crystal	space group	system	theory	remark	result
Mg3ZnIn2	P4/mmm	(110) surface, 8.9 Å film	PBEsol	-	surface energy 0.72 J/m²
Sc3Ru2Ni	No. 123	Zn incorporated on the Ni sublattice, 1 in 4	PBEsol	-	substitution energy 0.30 eV
CaSc4Zn5	P4/mmm	(101) surface, 13.2 Å film	r²SCAN	-	mean distance to the nearest neighbour 2.850 Å; distance between the film's outermost nuclei 12.59 Å; shortest distance between two atoms 2.742 Å
ordered Cs0.5K0.25Rb0.25CaBi	No. 107	-	HSE06	-	density 4.345 g/cm³; mean distance to the nearest neighbour 3.456 Å; lattice constant a 7.755 Å; lattice constant c 17.62 Å; mean distance from Rb to its 14 nearest neighbours 4.321 Å; mean distance from K to its 14 nearest neighbours 4.306 Å
Ti6Sn2O	Fm-3m	(111) surface, 4.8 Å film	r²SCAN	-	surface energy 1.69 J/m²
ordered Al0.375Ga0.625As0.875Sb0.125	No. 6	-	r²SCAN	-	calculated band gap 0.71 eV
MgCd2Cl6	No. 12	-	rVV10	without LO-TO splitting	highest zone-center phonon frequency 285 cm⁻¹
ZrRhGa	No. 189	Sc incorporated on the Zr sublattice, 16.7% Sc	optB86b-vdW	doubtful: the cell's symmetry or starting geometry may have kept it from a lower structure	density of states within about 0.4 eV of the Fermi level 0.633 states/eV per atom
TaNbSi	Fmmm	(110) surface, 8.8 Å film	HSE06	-	calculated band gap 0.00 eV
(11-20)-oriented KScSe2 surface	No. 166	5.9 Å film	r²SCAN	-	electron affinity 2.97 eV
Y3PtIn5	No. 157	-	HSE06	-	density of states within about 0.4 eV of the Fermi level 0.231 states/eV per atom
NiSb2O6	P42/mnm	-	PBEsol	-	lowest optical phonon at the zone centre (negative if imaginary) 97.94 cm⁻¹
ordered Sn0.375Ge0.625S0.25Se0.5Te0.25	No. 107	-	rMS-RPBEl	doubtful: it includes the strain energy of another functional's geometry	energy of mixing from Sn4SSe2Te and Ge4SSe2Te in the P4mm structure -5.849 meV/atom
Fe2Ir5Ni2	-	(001)-cut slab, about 11 Å thick (on the ordered crystal's own axes), with Mn for the outermost Fe	vdW-DF-C09	-	work function 4.84 eV
Si5C	No. 10	As incorporated on the Si sublattice (site 3 of 5), 1 in 20	LDA	-	density of states within about 0.4 eV of the Fermi level 0.125 states/eV per atom
HfSnS2Te2	No. 10	-	r²SCAN+D3(BJ)	-	volume 27.5 Å³ per atom
LaTaO4	I41/a	(001) surface, 11.5 Å film	r²SCAN	-	ionization potential 7.12 eV
Mg3Ga2Al	No. 72	-	LDA	-	calculated band gap 0.00 eV
BaSrCa2Sb2O	No. 44	-	PBEsol	-	formation energy -1.64 eV per atom
SnPtO4	-	neutral missing Sn atom in a sheet, 36-atom cell	r²SCAN+D3(BJ)-ATM	-	electron affinity 7.41 eV
(010)-oriented Ni5As2 surface	No. 72	11.2 Å film	HSE06	-	work function 4.57 eV
Pt2Sn3	P63/mmc	Sc substituting for Sn (10-fold site), 4.17% Sc	r²SCAN+D3(BJ)+SOC	-	density of states within about 0.4 eV of the Fermi level 0.303 states/eV per atom
MnRhTe	No. 216	-	PBEsol	-	volume 18.5 Å³ per atom
Sr2PtIn6	P-3m1	(10-10) surface, 17.1 Å film	r²SCAN	-	mean distance to the nearest neighbour 2.929 Å; distance between the film's outermost nuclei 15.12 Å; shortest distance between two atoms 2.747 Å